PBEsol, for the best-conducting or the mean polarisation run on Sc2Dy3S6 (C2/m, monoclinic), wavelength: 555, thickness: 200 finished: lowest plasmon energy ħω_p (highest-conductivity or averaged polarization) = 1.98 eV
r2SCAN, for the best-conducting or the mean polarisation run on CsRb2 (P63/mmc), wavelength: 633, thickness: 10 finished: lowest plasmon energy ħω_p (highest-conductivity or averaged polarization) = 3.21 eV
r2SCAN, for the best-conducting or the mean polarisation run on NiLuP (I4_1md, tetragonal) finished: lowest plasmon energy ħω_p (highest-conductivity or averaged polarization) = 17.71 eV
r2SCAN, for the best-conducting or the mean polarisation run on Ga2Pt2Sr (I4/mmm, tetragonal) (remark: above a zero of ε1 at 4.91 eV that is too damped to count) finished: lowest plasmon energy ħω_p (highest-conductivity or averaged polarization) = 12.96 eV
r2SCAN, for the best-conducting or the mean polarisation run on BaAgO2 (P42/mmc) finished: lowest plasmon energy ħω_p (highest-conductivity or averaged polarization) = 19.96 eV
r2SCAN, for the best-conducting or the mean polarisation run on Cr4AlB4 (Immm) (remark: above a zero of ε1 at 0.51 eV that is too damped to count) finished: lowest plasmon energy ħω_p (highest-conductivity or averaged polarization) = 12.91 eV
r2SCAN, for the best-conducting or the mean polarisation run on BePdSi (F-43m, cubic) finished: lowest plasmon energy ħω_p (highest-conductivity or averaged polarization) = 3.23 eV
r2SCAN, for the best-conducting or the mean polarisation run on Mg4Hg2In2Te (I4/mmm) finished: lowest plasmon energy ħω_p (highest-conductivity or averaged polarization) = 12.30 eV
PBEsol, for the best-conducting or the mean polarisation run on Nb8TiC8 (P-31m, trigonal), wavelength: 633, thickness: 10 (remark: above a zero of ε1 at 0.29 eV that is too damped to count) finished: lowest plasmon energy ħω_p (highest-conductivity or averaged polarization) = 22.31 eV
r2SCAN, for the best-conducting or the mean polarisation run on NaLiAu (Pnma) finished: lowest plasmon energy ħω_p (highest-conductivity or averaged polarization) = 2.94 eV
r2SCAN, for the best-conducting or the mean polarisation run on ScCa2O3 (C2/m, monoclinic) finished: lowest plasmon energy ħω_p (highest-conductivity or averaged polarization) = 2.37 eV
r2SCAN, for the best-conducting or the mean polarisation run on LiPb2 (I41/amd) finished: lowest plasmon energy ħω_p (highest-conductivity or averaged polarization) = 12.31 eV
r2SCAN, for the best-conducting or the mean polarisation run on PdInSn (Pnma) finished: lowest plasmon energy ħω_p (highest-conductivity or averaged polarization) = 13.10 eV
r2SCAN+rVV10, for the best-conducting or the mean polarisation run on BiPbNa (Cmmm, orthorhombic) finished: lowest plasmon energy ħω_p (highest-conductivity or averaged polarization) = 12.77 eV
r2SCAN, for the best-conducting or the mean polarisation run on Pt3Mg3Ge2Sb (Imm2, orthorhombic) finished: lowest plasmon energy ħω_p (highest-conductivity or averaged polarization) = 16.07 eV
r2SCAN+rVV10, for the best-conducting or the mean polarisation run on Th2YSe4 (C2/m, monoclinic) (remark: above a zero of ε1 at 0.55 eV that is too damped to count) finished: lowest plasmon energy ħω_p (highest-conductivity or averaged polarization) = 13.62 eV